Formula; Symmetry; Theory; Result
FeIn2Si; Cm; r2SCAN; net magnetic moment μ 0.00 μB/atom
In2WN4; P31; r2SCAN; theoretical band-gap energy 2.22 eV